Computed values

Crystal; Space group; Case; Theory; Average distance between the defect N and its 3 neighbouring Si atoms in a supercell of 64 lattice sites sampled at a single k-point [Å]; Total spin magnetic moment [Bohr magnetons]
diamond cubic Si; Fd-3m; Se–N complex (Se_Si–N_Si), defect charge 0, point group C3v; DFT-r2SCAN; 1.839; 1